diamond-cubic Ge in Fd-3m, cubic, S_Ge-Ga_Ge, at the measured lattice, charge +1, atom: S with 3 Ge at 2.48 to 2.49 Å and 1 Ga at 2.60 Å, part of the defect
functional: r2SCAN ΔSCF
remark: such values missed their lab check, which had only other elements; one k-point can split like atoms by about 0.3 eV; less sure, as charge may have moved towards the hole
core-level S 2p binding-energy shift (relative to S on Ge's site at charge 0): 0.83 eV
final-state (screening) part of the S 2p shift (relative to S on Ge's site at charge 0): -0.07 eV

AlAs in F-43m, cubic, in tension along [221], other stresses relaxed
functional: HSE06 on r2SCAN geometries
remark: the same calculation in r2SCAN missed its lab check
ideal tensile strength (estimated at r2SCAN's peak strain): 15.2 GPa

Mo2C(100) surface in Pbcn, orthorhombic, ζ-Fe2N-type structure, axes a < c < b, 18.9 Å slab, relaxed in the 1×1 cell, a cut that shares one atomic plane's atoms between the two sides, with C outermost on both sides, for the Mo atom 1.05 Å below the outermost atom
functional: DFT (r2SCAN)
outward displacement from the bulk site: -0.14 Å
lateral displacement from the bulk site: 0.16 Å
Bader charge: 0.62 e
shortest Mo-C distance: 1.969 Å

clean Ru(0001) surface, band of the Al-C stretch of CH3 bonded to Al (mixed with the rock of CH3 bonded to Al; one mode per cell) at the reacting site after the step AlMe3 → AlMe2* + Me*, 1.0 nm² cell
functional: r2SCAN+rVV10
remark: the product may have lower forms
mean length of the stretching bonds: 1.952 Å
Cartesian force constant between the bond's two atoms (along the bond): 11.9 eV/Å²
share of the named motion in the band: 48 %

Si(100)-p(2×2) (clean, buckled dimers), C atom (in C8H21N2Si; bonded to N and 3 C; C-N 1.48 Å, C-C 1.53 Å) of reacted SiH2(NHtBu)2 (split into C8H21N2Si (on Si) and H (on Si)), coverage 0.42 per nm²
functional: r2SCAN on r2SCAN+rVV10 geometries
remark: other products may be lower
Bader charge of C (ground state): 0.44 e
Bader charge of C (with the core hole, counting its charge): -0.69 e
adsorbate's gain of Bader electrons with the core hole (which overstates the charge transfer): 0.28

α-cristobalite SiO2(101) with 4.9 single silanols per nm², band of the antisymmetric C-H stretch of CH3 bonded to N (the lower in wavenumber of 2 such; 7 modes per cell) at the reacting site before the step O-Mo(NMe2)3* → O-MoH(NMe2)2* + MeN=CH2 (earlier: Mo(NMe2)4 binds at O-H and loses NMe2 as HNMe2), 1.6 nm² cell
functional: rev-vdW-DF2
remark: not checked against measurements
infrared intensity (per cell, field normal to the surface): 62 km/mol

cyclo[C(CH3)(NCH3)N(CH3)Si] adsorbed on Co(0001)
functional: rev-vdW-DF2
remark: this method missed its lab check
formation energy (against CH4(g), NH3(g), SiH4(g) and H2(g)): 3.01 eV

the reaction SiH3N(CH3)2* → SiH2N(CH3)2* + H* on Ni-terminated δ-Ni2Si(100) (axes b < a < c) precovered with 5.7 CO per nm², 1.05 nm² cell
functional: r2SCAN+rVV10//rev-vdW-DF2
remark: the same calculation in rev-vdW-DF2 missed its lab check on clean surfaces' barriers; the layer rearranges into a higher form than its reference, and a lower one may exist
energy of the transition state relative to the gas-phase reactant: -1.85 eV
energy of the transition state less that on the clean surface, both relative to the gas: 0.58 eV

ZrB2 in P6/mmm, interstitial Pd
functional: optB86b-vdW on r2SCAN geometries
remark: not checked against measurements; may not be converged with the cell's size; it pushes an atom of B off its site
solution energy (against bulk Pd): 7.54 eV

ZrSiO4 in I41/amd, tetragonal, La_Zr, charge +1, spin 1, about C1 symmetry, nucleus: O with 1 Si at 1.66 Å and 2 Zr at 2.20 to 2.30 Å, 2.26 Å from the atom with the most spin
functional: hybrid DFT (HSE06)
remark: the defect's images may have set the spin's place
principal ¹⁷O hyperfine value (smallest in size): 1.31 MHz
principal ¹⁷O hyperfine value (middle in size): 2.06 MHz
principal ¹⁷O hyperfine value (largest in size): -84.5 MHz
core-polarization part of the isotropic ¹⁷O hyperfine coupling: 24.3 MHz

diffusion of the pair of substitutional Sb and a vacancy on Si sites along the (113) twin boundary in C54 TiSi2, with a the shortest axis and c the longest
functional: RPBE
remark: not checked against measurements
segregation energy from the same defect in bulk TiSi2 (negative if bound): -2.33 eV

LaF3(0001), reaction La(PEt3)* + 3 F* → La vacancy + LaF3(PEt3)(g) at a top La atom (originally bonded to 9 F), 1.33 nm² cell
functional: r2SCAN+rVV10
remark: not checked against measurements
desorption energy of the etch product: 6.44 eV

monoanion/dianion couple of [TiF3(OH)2] in water
functional: ωB97M-V/SMD//B3LYP-D4 with no outer waters and a literature proton hydration energy
remark: this method missed its lab check; the method's mean absolute error on like measurements is 0.49 V
standard reduction potential vs SHE: -1.22 V

polar orthorhombic (Pca21) ZrO2 with Al on 6.25% of the cation sites and Cl on 3.12% of the anion sites, stress-free, one quasi-random Zr30Al2O62Cl2 cell
functional: r2SCAN+rVV10
effective coordination number of Cl: 2.7
mean bond length of Cl: 2.411 Å

theta-Al2O3, Hf_Al-Hf_Al, charge +1, spin 1/2, on the Al site with 6 O at a mean 1.93 Å and the Al site with 6 O at a mean 1.93 Å, about Cs symmetry, nucleus: Al with 6 O at 1.84 to 2.01 Å, 3.01 Å from the atom with the most spin, mean of 2 alike
functional: hybrid DFT (HSE06)
quadrupole coupling eQVzz/h of ²⁷Al: -1.82 MHz
field-gradient asymmetry η: 0.62
net spin on the atom (in its Voronoi cell): 0.002 electrons
net s spin on the atom (in its PAW sphere): 0.001 electrons

o-ZrO2 (Pca2₁, polar) with 1.56% of O sites vacant and uncompensated, (111) film at +2% biaxial strain, Zr32O63 cell, lowest unconstrained path found for polarization reversal in 32 formula units
functional: HSE06 on r2SCAN+rVV10 geometries
remark: the saddle is unconfirmed
computed band gap (at the transition state): 2.35 eV